According to OFR2, PdIrTi6 (#200) has a density of states within about 0.4 eV of the Fermi energy of 1.356 states/eV per atom. According to DFT (r2SCAN), a neutral Sc-site vacancy in Zn4PdSc (#216) (24-atom cell) has an average outward breathing displacement of the defect's nearest neighbours of 0.001 Å and a greatest distance moved by any host atom of 0.125 Å. According to hybrid DFT (HSE06), Ta substituting for Sc in ScAgGa (P63/mmc) (1 in 12) has a density of states within about 0.4 eV of the Fermi energy of 0.356 states/eV per atom. According to r²SCAN-L, GaInS2 (#15) has an E_f of -0.67 eV/atom. According to DFT-PBEsol, Au2La3Si4 (#12) has a density of states within about 0.2 eV of the Fermi energy of 0.491 states/eV per atom, a Hill shear modulus of 57.76 GPa, a Young's modulus (Voigt–Reuss–Hill average) of 144.9 GPa, a Poisson's ratio (Hill) of 0.255, a v_L (polycrystal) of 4.770 km/s and a polycrystalline transverse sound velocity of 2.736 km/s. At the DFT (LDA) level, an I atom occupying a Te lattice site (site 3 of 3) in Sr2GeTe4 (#40) (1 in 16) (remark: doubtful: it includes the strain energy of another functional's geometry) shows a substitution energy E_sub of -0.53 eV. According to DFT-PBEsol, CoMo4Ta5 (#123) (remark: without LO-TO splitting) has a highest Γ-point phonon frequency of 246 cm⁻¹. According to hybrid DFT (HSE06), a neutral Y-on-La antisite in Pt2YLa2 (#127) (30-atom cell, from the pure elements) (remark: doubtful: it includes the strain energy of another functional's geometry) has a defect formation energy of -0.14 eV. According to BLYP, the (0001) surface of RhAl3 (P63/mmc) (7.7 Å film) (remark: doubtful: it includes the strain energy of another functional's geometry) has an E_surf of 0.83 J m⁻². According to MGGAC, Rh2Ru (#164) has a density of states within about 0.4 eV of the Fermi energy of 1.103 states/eV per atom. At the DFT (r2SCAN) level, the (100) surface plane of D023 Ag3Mg (6.1 Å film) shows an E_surf of 1.02 J m⁻². According to DFT (r2SCAN), a neutral V vacancy (site 1 of 2) in V2CGe (R3m) (28-atom cell) has an average outward breathing displacement of the defect's nearest neighbours of 0.010 Å and a greatest distance moved by any host atom of 0.081 Å. According to HSE12s, the (001) surface of TiNb4C4 (I4/m) (8.9 Å film) (remark: doubtful: it includes the strain energy of another functional's geometry) has an E_surf of 1.95 J m⁻². At the DFT-PBEsol level, Rh substituting for V in paramontroseite VO2 (Pnma) (1 in 8) shows a density of states within about 0.4 eV of the Fermi energy of 0.492 states/eV per atom, a near-E_F spin polarization of 66.12 %, a net spin magnetic moment per cell of 5.928 μ_B and a largest on-site spin moment of 0.888 μ_B. According to PBEsol+DMFT, In5CrMg (#123) has a largest persistent d-electron local moment in the paramagnet of 3.688 μ_B and an instantaneous d-shell moment (maximum over sites) of 3.878 μ_B. According to TM, an Y atom occupying a La lattice site in PtLaBN (#129) (1 in 8) has a density of states within about 0.4 eV of the Fermi energy of 0.299 states/eV per atom.